First-principles data

compound & symmetry & system & theory & remark & result \\
\hline
MgSc2Pd4Sn & R-3m & - & DFT (r2SCAN) & - & electronic DOS in a window of about ±0.4 eV centered on the Fermi energy 0.431 states/eV per atom \\
triclinic Ir$_3$Ti$_4$ & P$\bar{1}$, triclinic & neutral Ti vacancy (VTi) (site 5 of 5), 28-atom cell & DFT (PBEsol) & - & electronic DOS in a window of about ±0.4 eV centered on the Fermi energy 0.828 states/eV per atom \\
LaCo2 & Fd-3m & - & DFT (r2SCAN) & doubtful & electronic DOS in a window of about ±0.4 eV centered on the Fermi energy 0.782 states/eV per atom; spin polarisation in the vicinity of the Fermi level -43.44 %; largest local spin magnetic moment μ$_{spin}$ 0.997 Bohr magnetons \\
Mo9NiSi6 & C2 & - & SOGGA11 & - & electronic DOS in a window of about ±0.4 eV centered on the Fermi energy 0.627 states/eV per atom \\